Calculated properties

When copper substituting for silicon in 4H-SiC (4H polytype, charge 0, spin 3/2, on the hexagonal site of Si, about C3v symmetry, nucleus: C with 4 Si at 1.88 to 1.89 Å, 4.75 Å from the atom with the most spin, mean of 3 alike) is calculated with HSE06 hybrid DFT, the isotropic HFCC for ¹³C is 3.96 MHz, the dipolar ¹³C hyperfine coupling constant T (A∥ = a_iso + 2T) is 1.24 MHz, the Voronoi atomic spin population ρ is 0.032 electrons, the l = 0 projected spin population in the atom's PAW sphere is 0.002 electrons and the PAW-sphere p spin population of the atom is 0.018 electrons.